Computed values

monoclinic ordered Ta0.5Nb0.5AsSb0.75P0.25 [Cm, no. 8] by DFT-PBEsol => enthalpy of mixing ΔH_mix from the Cm end members TaNbAs2P2 and TaNbAs2Sb2 27.67 meV atom⁻¹